Simulation summary

When Y2Ir3ZnGa4 (P-4m2, no. 115) is calculated with r2SCAN, the rigidity modulus is 30.0 GPa, the Young's modulus E is 83.7 GPa, the Poisson's ratio (μ) is 0.40, the theoretical density is 10.2 g/cm³, the K is 134 GPa and the universal anisotropic index is 1.3.

We ran r2SCAN on Sc2MnRu5B2 (P4/mbm) and found that its orbital-resolved DOS at E_F for Sc 3d (eV⁻¹ per Sc atom) is 0.32, its orbital-resolved DOS at E_F for Mn 3d (eV⁻¹ per Mn atom) is 0.45, its orbital-resolved DOS at E_F for Ru 4d (eV⁻¹ per Ru atom) is 0.83 and its orbital-resolved DOS at E_F for B 2p (eV⁻¹ per B atom) is 0.21.